DFT results

Compound, Space group, System, measured, Theory, Result
ordered BaIn2.5Al1.5, No. 21, "Sn incorporated on the Al sublattice (5-fold site), substitution level 1/9", -, MACE-MPA-0 (machine-learned potential), ΔE_sub -0.17 eV
Y2VAsO8, I-4m2, "(100) surface, 10.6 Å film", -, rSCAN, conduction band minimum below the vacuum level 4.17 eV
Ag3CuIn3, No. 194, "(10-10) surface, slab thickness = 14.4 Å", -, PBEsol, work function 4.16 eV
Ba2Cu2TeSe2, No. 2, -, -, HSE06, average volume per atom 29.0 Å^3/atom
BaSc4Al5, P4/mmm, -, -, HSE06, DOS near EF (about ±0.2 eV) 0.413 states/eV per atom
ordered Ga0.7Al0.3, No. 12, "(100) surface, slab thickness = 7.4 Å", -, HSE12s, DOS near EF (about ±0.2 eV) 0.347 states/eV per atom
Co2Fe, No. 140, -, -, HSE06, calculated band gap Eg 0.00 eV
chalcopyrite ZnSnAs2, -, -, "a = 5.851, c = 11.704 Å (chalcopyrite, 298 K)", r²SCAN, unit cell dimension a 5.873 Å; lattice parameter c 11.74 Å